Simulation summary

Formula, Space group, System, Functional, Remark, Result
a-SiO2 slab with 4.1 surface OH per nm², -, "reaction [C4H10O3P]* + Ru(dmbd)(CO)3 → [C4H10O3P]Ru(dmbd)(CO)2* + CO (Ru(dmbd)(CO)3 = tricarbonyl(2,3-dimethylbutadiene)ruthenium) at a full inhibitor layer of butylphosphonic acid (bound by BuPO3H2 + OH* → PC4H10O3* + H2O; 3.4 per nm²), less one molecule per cell,, 1.45 nm² cell", r²SCAN+rVV10, an unconfirmed saddle; one patch of a glass that a learned potential made; the reference layer relaxed to a lower form; the slab has a lower form, Bader net atomic charge of the reacting O at the saddle point -1.52 e; Bader net atomic charge of the reacting Ru at the saddle point 0.88 e; Bader net atomic charge of the reacting C at the saddle point 1.09 e
aqueous-phase Ge–Ge cleavage reaction of Ge(GeH3)3-GeH3 (a cluster model for Ge) with F⁻, -, "3 further explicit waters, etchant at 1 mol/L, direct path with no adduct", LC-ωPBE-D3(BJ)/SMD//B3LYP-D4, this method missed its lab check; the change with temperature is unreliable; ωB97M-V's barriers for Ge and SiGe are far above those from measured etch rates, log10 of the reaction rate per bond in 1/s from the Eyring equation at 80 °C with 1 M etchant -16.1
reaction 9 Mo(s) + Al(CH3)3(g) → Mo3Al(s) + 3 Mo2C(s) + 9/2 H2(g), -, -, optB88-vdW//rev-vdW-DF2, "this method missed its lab check, putting depositions too far uphill", "ΔE_rxn (electronic) -1.21 eV; ΔrG at 200 °C, pi = 1 bar for every gas -3.47 eV; ΔrG at 300 °C, pi = 1 bar for every gas -3.77 eV; ΔrG at 400 °C, pi = 1 bar for every gas -4.08 eV"
monoclinic Au2Ni4Si7, C2/m, "r2SCAN structure, axes b < c < a", PBEsol + Boltzmann transport with a constant relaxation time, the same calculation in r2SCAN missed its lab check on Hall coefficients for a constant mean free path; so anisotropic that a polycrystal's value can lie far from the mean, "ordinary RH at 295 K (low-field limit, directional average, negative if electron-like) 7.17 ×10⁻¹⁰ m³/C"
wurtzite AlN with 6.25% Zn and 2.08% W on the cation sublattice, -, "stress-free, one quasi-random Al44Zn3WN48 cell", DFT (PBEsol), the same calculation in r2SCAN+rVV10 missed its lab check, ε∞ perpendicular to c 4.83; εzz^∞ (z ∥ c) 5.17
the gas-phase dissociative ionization e⁻ + W(NH2)2 → W(NH2)⁺ + NH2 + 2 e⁻, -, -, PBE0-D3(BJ)//ωB97X-D3(BJ), not checked against measurements; a ground state's spin is unsure, thermodynamic threshold (T = 0 K) 10.74 eV
"silicon-doped Hf0.5Zr0.5O2 in the polar Pca2_1 phase, Si on 6.25% of cation sites", -, "(001) film at -2% biaxial strain, one quasi-random Hf15Zr15Si2O64 cell, uniform polarization reversal through the tetragonal structure", DFT (PBEsol), the same calculation in r2SCAN+rVV10 missed its lab check; real films switch at far lower fields, "intrinsic switching field from the maximum slope of the energy path, forward 16.4 MV/cm; Ec,int from the path's maximum slope, backward direction 9.4 MV/cm"
reaction Ni(CH3C(O)CHC(CH2)O)* → Ni* + CH3C(O)CHC(CH2)O* on Ni/Si-terminated NiSi(111), -, -, optB88-vdW//rev-vdW-DF2, this method puts whole depositions too far uphill, ΔrE for separately adsorbed species -0.53 eV
Ti(C2H5)I3···Zn(C2H5)I product complex formed by gas-phase ligand exchange between TiI4 and Zn(C2H5)2, -, singlet, ωB97M-V//ωB97X-D3(BJ), not checked against measurements, H − H(separated reactants) at 298 K -86.7 kJ mol⁻¹
"N-doped GaAs (F-43m, 6.25% of As sites substituted, 1.4×10²¹ cm⁻³)", -, "periodic array of neutral dopants, at the undoped r2SCAN lattice", DFT (r2SCAN), not checked against measurements, computed lattice-strain contribution to the doping-induced band gap change 0.308 eV
bare monoclinic HfO2(001), -, "C atom (bonded to 3 H and C) of intact adsorbed EtSH, coverage 0.95 per nm²", PBEsol ΔSCF on r²SCAN+rVV10 geometries, "not checked against measurements; the surface is metastable, as it has a lower form; at best metastable, as a reacted form is lower", C 1s core-electron binding energy shift (ΔCEBE) from C bonded to 3 H and C in an isolated EtSH molecule -0.23 eV
gas-phase formation of Nb(CH3O)4(SiH3) and SiH3OCH3 from Nb(CH3O)5 and Si2H6 by silylation, -, -, PW6B95-D3(BJ)//ωB97X-D3(BJ), not checked against measurements, enthalpic barrier at 298 K from infinitely separated reactants along the singlet reaction path 63.5 kJ mol⁻¹
AlMe2Cl on the (110) face of bare Nb, -, "coverage 0.81 per nm², intact", rev-vdW-DF2, "the same calculation in r2SCAN+rVV10 missed its lab check; at best metastable, as a reacted form is lower in r2SCAN+rVV10", adsorption energy referenced to ½ [Me2AlCl]2 -1.31 eV
"amorphous mixed oxide of indium, gallium and zinc in the atomic proportions 5:1:6", -, "O atom (of a hydroxyl; neighbours Ga at 2.05 Å (which has 5 O), Zn at 2.12 Å (5 O), In at 2.22 Å (5 O); H at 0.984 Å; 0.98 Å from the defect) at interstitial H (charge +1; as a hydroxyl; nearest metals Zn at 2.6 Å, Ga at 2.7 Å, Zn at 2.8 Å, Zn at 2.8 Å and In at 2.9 Å)", DFT (r2SCAN), "not checked against measurements; a learned potential made the glass; without the cell's charged background, about 0.2 eV higher per unit of positive charge; with the core hole its sign may differ", "O 1s XPS binding energy shift (initial-state approximation) referenced to the mean of all O sites in the defect-free film 1.29 eV; initial-state contribution to the O 1s binding energy shift, referenced to the same atom with no defect present 1.63 eV"
the gas-phase reaction BHEt2 → BEt2 + H, -, -, a collision-limit estimate on CCSD(T)//PBE0-D3(BJ), not checked against measurements, log10 of an upper bound on the high-pressure rate constant in s⁻¹ at 200 °C -31.0; log10 of an upper bound on the high-pressure rate constant in s⁻¹ at 300 °C -22.6; log10 of an upper bound on the high-pressure rate constant in s⁻¹ at 400 °C -16.7
3C-CSi, F-43m, "Nb atom occupying a C lattice site (Nb_C), charge +3, Nb relaxed off the site, like an interstitial beside a vacancy, no free-carrier scattering", r²SCAN + T-matrix and Boltzmann transport, "this method missed its lab check on dopants that give free carriers; the defect's scattering is probably a little low; may not be converged in the phonon mesh; rough, as it's largely extrapolated to long waves", lattice thermal conductivity at 300 K for a defect concentration of 1 × 10²¹ cm⁻³ 54.9 W/m·K
H/AlN(000-1), -, "reaction H(g) + H* → H2(g) (abstraction by a radical) at a surface N atom, H on three top atoms in four, 1.00 nm² cell", RPBE//r²SCAN+rVV10, r2SCAN+rVV10 missed its lab check on barriers, "energy barrier measured from the adsorbed state 0.24 eV; transition-state energy relative to the separated reactants 0.31 eV; reverse activation energy from the adsorbed products 0.33 eV; ΔE‡_overall, largest rise from any state to a subsequent one, desorption step included 0.31 eV"
uptake of one C5H8O2 molecule by [Zr(OH)4(H2O)2](aq) to produce [Zr(C5H7O2)(OH)3(H2O)](aq) with loss of 2 H2O, -, "ligand, in any protonation state: acetylacetonate", DLPNO-CCSD(T)/CBS//B3LYP-D4 plus ωB97M-V/SMD solvation with no outer waters, "not checked against measurements, and ωB97M-V/SMD's mean absolute error on binding constants is 8.1 log units", logarithm of the equilibrium constant (log_10 K) at 25 °C 7.1
InGaZnO4 in the amorphous phase, -, "Ga atom (neighbours O at 1.81, 1.86 and 1.88 Å; H at 1.58 Å; nearest metal Ga at 3.17 Å; 1.58 Å from the defect) at an O vacancy holding one H (charge +1; as H on metal; the missing O was bonded to 1 In, 1 Ga and 1 Zn; nearest metals Ga at 1.8 Å, Zn at 2.1 Å, In at 2.4 Å, Zn at 3.0 Å and Ga at 3.5 Å)", DFT (r2SCAN), such values missed their lab check; a learned potential made the glass; includes a lasting rearrangement of the glass, C_Q(⁷¹Ga) -12.8 MHz; quadrupolar asymmetry parameter ηQ 0.63
SiCl4 on bare WC(0001) (W termination), -, "coverage 1.14 per nm², intact", r²SCAN+rVV10, "at best metastable, as a reacted form is lower in r2SCAN+rVV10", shortest Cl-W bond length between adsorbate and surface 2.74 Å; largest change in Si-Cl bond length on adsorption 0.024 Å
H-terminated Si(110) (one H per surface Si atom), -, "etch step (*Si)(*SiH)2SiH + H2O(g) → (*Si)(*SiH)SiH(OH) + *SiH2 (H2O breaking the Si-Si chain bond), 1.25 nm² cell", HSE06-D3(BJ)//r²SCAN+rVV10, "its k-points omit Γ, so the gap may be too wide", "computed Eg of the thin slab before reaction, surface states included 2.51 eV; energy of the highest occupied state of the initial slab, referenced to vacuum -5.54 eV; E_LUMO − E_vac of the slab before reaction -3.03 eV; computed transition-state bandgap of the thin slab with surface states 2.28 eV; computed electronic band gap of the product-adsorbed thin slab, with surface states included 2.49 eV"
a free-standing (001) film of 6 cation layers cut from polar orthorhombic (Pca21) Hf0.5Zr0.5O2, -, "polar axis c, Hf and Zr in alternate planes, with 1 HCl taken up on each face per 26 Å² cell, faces named by its polarization as cut", r²SCAN on r²SCAN+rVV10 geometries, "not checked against measurements; the film left that phase as it relaxed, and what it became depends on the search", "slab energy in excess of the bulk crystal and free HCl at 0 K, divided by the total area of both surfaces 0.716 J m⁻²; energy above the monoclinic bulk (space group P21/c), with HCl referenced to the free molecule at 0 K 252.4 meV per cation"
gas-phase reaction Si2H6 → SiH4 + SiH2, -, -, transition-state theory on PBE0-D3(BJ)//ωB97M-V with Lindemann falloff, the same calculation in ωB97M-V missed its lab check on main-group rates; the saddle lies below the separated products, "log₁₀ kub (s⁻¹), upper bound at T = 300 °C and p(N2) = 100 Pa -5.9"
cubic Y2O3, Ia-3, "Cl on O's site, charge +1, atom: O with 4 Y at 2.14 to 2.36 Å, 4.7 Å from the defect", HSE06 ΔSCF on r²SCAN geometries, such values missed their lab check, O 1s core-level shift (CLS) referenced to the ideal bulk crystal 0.56 eV
amorphous In-Ga-Zn oxide (In:Ga:Zn = 1:3:2), -, "Ga atom (bonded to 5 O; to 4 O without the defect; 2.78 Å from the defect) at an O vacancy (charge +2; the missing O was bonded to 1 In, 1 Ga and 1 Zn; nearest metals Zn at 2.4 Å, In at 2.5 Å, Ga at 2.8 Å, Zn at 3.1 Å and Zn at 3.3 Å)", DFT (r2SCAN), "not checked against measurements; a learned potential made the glass; without the cell's charged background, about 0.2 eV higher per unit of positive charge; with the core hole its sign may differ", "Ga 1s XPS binding energy shift (initial-state approximation) referenced to the mean of all Ga sites in the defect-free film 0.50 eV; initial-state contribution to the Ga 1s binding energy shift, referenced to the same atom with no defect present 0.31 eV"
"amorphous mixed oxide of indium, gallium and zinc in the atomic proportions 10:1:1", -, "Ga atom (bonded to 4 O; 3.58 Å from the defect) at an O vacancy holding one H (charge +1; as H on metal; the missing O was bonded to 3 In; nearest metals In at 1.8 Å, In at 2.2 Å, In at 2.3 Å, In at 3.2 Å and In at 3.6 Å)", LAK on r²SCAN geometries, "such values missed their lab check; a learned potential made the glass; the sign means little, as η is near 1", C_Q(⁷¹Ga) 12.9 MHz
coherent epitaxial Hf layer on clean TiN(100), -, -, DFT (PBEsol), the same calculation in r2SCAN+rVV10 missed its lab check on wetting, "formation energy per atom of monolayer 1 relative to the unstrained bulk metal (negative = wetting) 0.16 eV; layer 2 addition energy per atom, relative to the equilibrium bulk metal -0.01 eV; layer 3 addition energy per atom, relative to the equilibrium bulk metal 0.06 eV; γ(1 ML/substrate) − γ(bare substrate), with μ_metal = E_bulk 0.29 J m⁻²; cohesive energy per atom of the first monolayer on the substrate, including film–substrate bonding, vs. free atoms (positive = bound) 6.90 eV"
tetragonal HfO4Si, I41/amd, "H interstitial migration, path: the lowest for long-range travel, charge -1", DFT (r2SCAN), not checked against measurements, "lowest principal value of the migration dipole tensor, P_saddle − ⟨P_ground⟩ with the ground state averaged over its orientations (positive when it dilates the lattice) -6.4 eV; middle principal value of the elastic dipole difference between the transition state and the orientational average of the ground state, positive for expansion -1.7 eV; max. principal value of the migration dipole tensor, transition state minus orientational average of the ground state (> 0 for expansion) 3.8 eV"
removal of one neutral chlorine atom from gaseous IrCl4⁻ to leave IrCl3⁻, -, -, ωB97M-V//ωB97X-D3(BJ), not checked against measurements; a ground state's spin is unsure, dissociation energy D_0 3.36 eV
wurtzite GaN with 4.17% Zn and 4.17% Zr on the cation sublattice, -, "stress-free, one quasi-random Ga44Zn2Zr2N48 cell", DFT-LDA, not checked against measurements, static k value perpendicular to the c-axis at fixed strain 10.14; static relative permittivity εr along c at constant strain 11.44
an adlayer of Cp on Si-terminated C49-TiSi2(021) (axes a < c < b), -, 1.9 nm² cell, optB88-vdW//rev-vdW-DF2, not checked against measurements, "average formation energy per adsorbate at a coverage of 0.5 nm⁻², relative to gas-phase CH4 and H2 5.24 eV; average formation energy per adsorbate at a coverage of 1.1 nm⁻², relative to gas-phase CH4 and H2 5.24 eV; average formation energy per adsorbate at a coverage of 1.6 nm⁻², relative to gas-phase CH4 and H2 5.26 eV; average formation energy per adsorbate at a coverage of 2.1 nm⁻², relative to gas-phase CH4 and H2 5.34 eV; average formation energy per adsorbate at a coverage of 2.6 nm⁻², relative to gas-phase CH4 and H2 5.42 eV; average formation energy per adsorbate at a coverage of 3.2 nm⁻², relative to gas-phase CH4 and H2 5.40 eV"
aqueous cleavage of the Si-Si bond of SiH2(OH)-SiH2CH3 (a cluster model of carbon-doped silicon) by OH⁻, -, "3 further explicit waters, etchant at 1 mol/L, an alternative to the lowest path found, associative path", r²SCAN-D4/SMD//B3LYP-D4, this method missed its lab check, Δ‡G at 25 °C (greatest increase from the reactants or any preceding local minimum) 67.5 kJ mol⁻¹